Computed values

rVV10 predicts that HfCo2Ag [P4/mmm] (lattice parameters set to HfCo2Cu values) has a calculated VBM–CBM gap of 0.0 eV. HSE06 predicts that SrIrCuZn [R3m] has a calculated VBM–CBM gap of 0.0 eV. MGGAC gives CaO2 (calcium dioxide) [Immm] a calculated VBM–CBM gap of 3.0 eV. PBEsol predicts that Mg2Cd3S3Se2 [R3m] ((0001) biaxial strain, ε = -1.5%) has a calculated VBM–CBM gap of 0.9 eV. HSE06+D3(BJ) gives C2CdN2S2 [P21/c] a calculated VBM–CBM gap of 4.2 eV. PBEsol+DMFT gives Co5Ga [Cmmm] a calculated VBM–CBM gap of 0.0 eV. evGW@r2SCAN gives CsCdTlCl6 [P312] a calculated VBM–CBM gap of 5.8 eV. DD-PBE0 gives NaSbO2 [C2/c] a calculated VBM–CBM gap of 2.8 eV.